Simulation summary

- PbCdTe2 (R-3m), neutral tellurium-on-cadmium antisite defect, 28 atoms per supercell, pure elements as reference: r²SCAN ΔEf 2.0 eV